Calculated properties

We ran DFT (r2SCAN) on orthorhombic La2Ni2Rh in Immm and found that its V/N is 19.6 A^3/atom.
When Al4AsP3 in Amm2 is calculated with hybrid DFT (HSE06), the calculated smallest direct gap is 2.11 eV and the calculated band gap in the presence of spin-orbit coupling is 1.96 eV.